Calculated properties

According to HSE06, interstitial O near the interface of SiO2 on 4H-SiC(11-20) (0.0 Å into the amorphous SiO2 from interface 1, bonded to 3 Si at charge +2, bonded to 2 Si at charge -2) (remark: one site in one model; the defect moves or rebonds away from this site) has a spin-only total magnetic moment of the supercell, charge state -2 of 0.00 μB, a distance from the O atom to its nearest bonded neighbor, Si, in the -2 charge state of 1.575 Å and a q_IAO(O), charge state -2 of -0.90 e. According to HSE06, H interstitial near the Si(001) interface with SiO2 (host a-SiO2, depth from interface 1: 0.6 Å, bonded neighbors: 2 Si at q = +1, 1 Si at q = -1) (remark: one site in one model; its depth differs with its charge) has a spin-only total magnetic moment of the supercell, charge state +1 of 0.00 μB, a distance from the H atom to its nearest bonded neighbor, Si, in the +1 charge state of 1.587 Å and a q_IAO(H), charge state +1 of -0.16 e. At the HSE06+D3(BJ) level, interstitial O near the interface of amorphous HfO2 on monolayer MoS2 (0.2 Å into the monolayer MoS2 from interface 2, bonded to 1 Hf + 1 S at charge 0, bonded to 1 H + 2 Hf at charge -2) (remark: one site in one model) shows a spin-only total magnetic moment of the supercell, charge state 0 of 0.00 μB, a distance from the O atom to its nearest bonded neighbor, S, in the 0 charge state of 1.474 Å and a q_IAO(O), charge state 0 of -0.84 e. According to HSE06, a regular As-As bond near the Al2O3/As-terminated GaAs(001) interface (1.0 Å into the GaAs from interface 1, the upper As-terminated (001) face of GaAs against Al2O3, at a site bonded to 1 As + 2 Ga) (remark: one site in one model) has a spin-only total magnetic moment of the supercell, charge state -1 of 1 μB, a shortest distance across the site, As-As (charge state -1) of 3.20 Å and a highest Hirshfeld atomic spin density, on As, q = -1 of 0.52 μB. At the HSE06 level, free-standing Janus MoSSe ML (2H) containing Te at one S site (remark: such sites, shapes and spins missed their lab check) shows a net spin polarization N_↑ − N_↓ in the 0 charge state of 0.0 μB, a shortest Te–Mo bond length, charge state 0 of 2.70 Å and a net atomic charge of Te from Bader analysis, charge state 0 of -0.13 e. According to HSE06, CH substituting for S in freestanding single-layer GaS (remark: such sites, shapes and spins missed their lab check) has a net spin polarization N_↑ − N_↓ in the +1 charge state of 0.0 μB, a net spin polarization N_↑ − N_↓ in the 0 charge state of 1 μB and a net spin polarization N_↑ − N_↓ in the -1 charge state of 0.0 μB. At the HSE06 level, In_Hf near the a-HfO2/a-InGaZnO4 interface (layer: amorphous HfO2, distance from interface 1: 5.7 Å, bonded atoms: 7 O) (remark: one site in one model) shows a spin-only total magnetic moment of the supercell, charge state 0 of 1 μB, a distance from the In atom to its nearest bonded neighbor, O, in the 0 charge state of 2.026 Å, a q_IAO(In), charge state 0 of 1.15 e and a highest Hirshfeld atomic spin density, on O, q = 0 of 0.64 μB. At the HSE06 level, an N dangling bond (backed by two Si and one Ga) with added F near the interface of Si3N4 on the polar faces of Al0.25Ga0.75N (1.4 Å into the amorphous Si3N4 from interface 1, the metal face, (0001), of Al0.25Ga0.75N against Si3N4) (remark: one site in one model) shows a spin-only total magnetic moment of the supercell, charge state +1 of 1 μB, a distance from the F atom to its nearest bonded neighbor, N, in the +1 charge state of 1.442 Å, a q_IAO(F), charge state +1 of -0.21 e and a highest Hirshfeld atomic spin density, on N, q = +1 of 0.59 μB. At the HSE06 level, a Si dangling bond (backed by three Si) with N in place of the Si near the interface of SiO2 on Si0.75Ge0.25(001) strained to Si (distance from interface 2 into the Si0.75Ge0.25: 0.8 Å) (remark: one site in one model) shows a spin-only total magnetic moment of the supercell, charge state 0 of 0.00 μB, a distance from the N atom to its nearest bonded neighbor, Si, in the 0 charge state of 1.860 Å and a q_IAO(N), charge state 0 of -0.95 e. According to HSE06, an O vacancy with added 2 H near the interface of HfO2 on Si(001) (6.5 Å into the amorphous HfO2 from interface 1, the upper (001) face of Si against HfO2) (remark: one site in one model) has a spin-only total magnetic moment of the supercell, charge state +2 of 0.00 μB. According to HSE06, a Ge dangling bond (backed by two Si and one Ge) with N in place of the Ge near the interface of SiO2 on relaxed Si0.5Ge0.5(001) (distance from interface 1 into the Si0.5Ge0.5: 0.9 Å) (remark: one site in one model) has a spin-only total magnetic moment of the supercell, charge state -1 of 1 μB, a distance from the N atom to its nearest bonded neighbor, Si, in the -1 charge state of 1.670 Å, a q_IAO(N), charge state -1 of -1.08 e and a highest Hirshfeld atomic spin density, on Ge, q = -1 of 0.35 μB. According to HSE06, interstitial O near the interface of amorphous Al2O3 on amorphous InGa3Zn2O8 (0.2 Å into the amorphous Al2O3 from interface 1, bonded to 1 Ga + 1 O at charge +1, bonded to 2 Ga + 1 Zn at charge -2) (remark: one site in one model; its depth differs with its charge) has a spin-only total magnetic moment of the supercell, charge state -1 of 1 μB, a distance from the O atom to its nearest bonded neighbor, Ga, in the -1 charge state of 1.866 Å, a q_IAO(O), charge state -1 of -0.63 e and a highest Hirshfeld atomic spin density, on O, q = -1 of 0.71 μB.